According to vdW-DF2, orthorhombic GaIn2BAs4 (Pmm2) (remark: doubtful: the k-points may have missed a band edge, or a crossing of bands) has a computed energy gap between occupied and unoccupied states of 0.115 eV. At the LDA level, monoclinic Ga4P2AsSb (Pm) (remark: doubtful: the k-points may have missed a band edge, or a crossing of bands) shows a computed energy gap between occupied and unoccupied states of 0.085 eV. At the GW (G0W0@r2SCAN) level, Se-site Cl (site 1 of 3) in triclinic SeS (P1) (1/12 substitution) shows a computed energy gap between occupied and unoccupied states of 1.259 eV. According to r2SCAN0, a neutral As-on-Nb antisite (site 3 of 3) in Ta2Nb4As3P3 (C2) (36-atom cell) (remark: doubtful: the moment doesn't fit the electron count, so bands are partly filled on this k-mesh) has a computed energy gap between occupied and unoccupied states of 0.000 eV, a total spin magnetic moment of the cell of 0.750 μB and a highest spin moment of any atom of 0.219 μB. At the HSE06 level, Ca-site Rh in cubic CaSiO3 perovskite (1/8 substitution) shows a computed energy gap between occupied and unoccupied states of 2.827 eV, a total spin magnetic moment of the cell of 3 μB and a highest spin moment of any atom of 2.511 μB. At the PBEsol level, Sc6Al6SiN11 (Cm) shows a computed energy gap between occupied and unoccupied states of 0.000 eV. According to DD-r2SCANH, F-site O in rhombohedral PdSrF6 (R-3) (1/24 substitution) has a computed energy gap between occupied and unoccupied states of 6.461 eV, a total spin magnetic moment of the cell of 1 μB and a highest spin moment of any atom of 0.889 μB. According to PBEsol, a neutral vanadium-on-Ag antisite defect in cubic VAg3Se4 (P-43m) (32-atom supercell) has a computed energy gap between occupied and unoccupied states of 0.054 eV. At the AK13 level, O-site Si (6-fold site) in orthorhombic NbKO3 (1/18 substitution) shows a computed energy gap between occupied and unoccupied states of 1.357 eV. At the LDA level, Te-site As in monoclinic W2Se3Te (P2/m) (1/4 substitution) shows a computed energy gap between occupied and unoccupied states of 0.000 eV. At the rVV10 level, C-site P (site 2 of 2) in orthorhombic C3N (Cmmm) (1/24 substitution) shows a computed energy gap between occupied and unoccupied states of 0.000 eV. At the PBEsol level, neutral H in an interstitial position in monoclinic SnSi2 (P2/m) (24-atom supercell) shows a computed energy gap between occupied and unoccupied states of 0.000 eV.